Simulation summary

compound; space group; functional; smallest direct bandgap in single-shot GW (G₀W₀) with spin–orbit effects [eV]; lowest direct bandgap relative to the fundamental bandgap (one-shot GW with spin-orbit interaction) [eV]
MgAlSiN3; Cc; G0W0 from r2SCAN; 6.59; 0.30
Fr3KPt2BiSb3; Pm; G0W0 from r2SCAN (with r2SCAN's spin-orbit coupling added); 1.28; 0.24
BaTeSe₂; P4̄2₁m; G0W0 from r2SCAN (with r2SCAN's spin-orbit coupling added); 2.06; 0.00
Ru₂SeS₃; R3̄; G0W0 from r2SCAN (with r2SCAN's spin-orbit coupling added); 1.04; 0.21
rhombohedral BiAlO₃; -; G0W0 from r2SCAN (with r2SCAN's spin-orbit coupling added); 4.02; 0.06
Li₃LaAs₂; P3̄m1; G0W0 from r2SCAN (with r2SCAN's spin-orbit coupling added); 1.43; 0.61
K2TeSe3; P21/c; G0W0 from r2SCAN (with r2SCAN's spin-orbit coupling added); 3.05; 0.09
BaAg2SiS4; I-42m; G0W0 from r2SCAN (with r2SCAN's spin-orbit coupling added); 2.84; 0.67